{"compound": "otherwise hydrogen-terminated Si(110) surface", "system": "band of the Si-H stretch of SiH bonded to three Si (3 modes per cell) at the reacting site after the step SiHCl3(g) → SiHCl2* + Cl* (at two bonded surface atoms (bare Si and bare Si)), in-plane cell area of 1.3 nm²", "method": "r2SCAN+rVV10", "remark": "the product may have lower forms", "average bond length for the stretching mode [Å]": 1.490, "bond-projected interatomic force constant in Cartesian coordinates [eV/Å²]": 16.3}
{"compound": "Ni3Sn", "space_group": "P63/mmc", "method": "r2SCAN meta-GGA", "remark": "not checked against measurements", "SF, summed over both spins [Å⁻²]": 24.1, "⟨vF⟩ [×10⁵ m/s]": 4.24, "density of states at the Fermi level [states/(eV atom)]": 0.523}
{"compound": "O migration toward the Al/Ni-terminated (110) face of NiAl from just beneath it", "system": "surface coverage of 10.0 O atoms per nm², 7 per supercell, most weakly adsorbed atom going from its most favorable site no deeper than 2.15 Å to its most favorable surface site, the rest left on the surface", "method": "rev-vdW-DF2 + harmonic transition-state theory", "remark": "not checked against measurements; the saddle leads to a state with another adatom moved", "log₁₀(k/s⁻¹) at 200 °C": 2.6, "log₁₀(k/s⁻¹) at 300 °C": 4.4, "log₁₀(k/s⁻¹) at 400 °C": 5.6}
{"compound": "amorphous In-Ga oxide (In:Ga = 1:2)", "system": "O atom (bonded to 3 Ga at 1.82 to 1.91 Å), defect-free, quenched sample 1", "method": "LAK on r2SCAN geometries", "remark": "such values missed their lab check; a learned potential made the glass", "¹⁷O C_Q [MHz]": 5.35}
{"compound": "amorphous InGaZnO4", "system": "O atom (bonded to 3 In and 1 Ga; 2.81 Å from the defect) at an O vacancy holding two H (charge 0; as two H on metals; the missing O was bonded to 2 In and 1 Zn; nearest metals In at 2.0 Å, In at 2.4 Å, Zn at 3.2 Å, Ga at 3.3 Å and Ga at 3.6 Å)", "method": "LAK on r2SCAN geometries", "remark": "such values missed their lab check; a learned potential made the glass; the sign means little, as η is near 1", "¹⁷O C_Q [MHz]": -2.26}
{"compound": "t-Hf0.5Zr0.5O2:Ga (P42/nmc) with 6.25% Ga on the cation sublattice and 1.56% charge-compensating V_O on the O sublattice", "system": "+2% biaxial strain relative to the polar phase's (111) plane, lowest-energy orientation for this phase, one Hf15Zr15Ga2O63 SQS cell", "method": "r2SCAN+rVV10", "remark": "the tetragonal cell is distorted, and is tetragonal only on average", "effective number of nearest neighbors of O": 3.1, "mean bond length of oxygen atoms [Å]": 2.114}
{"compound": "wurtzite GaN with Be on 2.08% of the cation sites and O on 2.08% of the anion sites", "system": "stress-free, one quasi-random Ga47BeN47O cell, single domain", "method": "DFT (PBEsol)", "remark": "not checked against measurements", "piezoelectric modulus e33 [C/m2]": 0.77, "piezoelectric modulus e31 [C/m2]": -0.36, "piezoelectric modulus e15 [C/m2]": -0.24, "e31,f piezoelectric coefficient of a substrate-clamped film [C/m2]": -0.55}
{"compound": "rutile-phase TiO2 with 2 substitutional Zr on the Ti sublattice per 8-formula-unit supercell", "system": "single quasi-random cell, stress σ = 0, SG P1, a ≤ b (ideal rutile axes)", "method": "r2SCAN+rVV10", "remark": "not checked against measurements; the cell is polar, so this may be a frozen ferroelectric's response; undoped rutile TiO2 comes out much too soft; includes local shifts around the defects", "ionic polarization P_ion (nominal charges) [μC/cm2]": 9.7}